{"compound": "WRu2", "space_group": "P-3m1", "system": "on the lattice of WMo2", "method": "PBE", "remark": "without LO-TO splitting", "highest zone-center phonon frequency [cm⁻¹]": 194}